Computed values

According to r²SCAN+rVV10, h-BN-like AlN with 16.7% Y substitution on the cation sublattice, layers constrained to be planar (epitaxially strained to the (0001) plane of the wurtzite phase at -3% biaxial strain, single Al40Y8N48 SQS) (remark: the same calculation in HSE06 missed its lab check) has a calculated band gap (counting any defect levels) of 2.30 eV.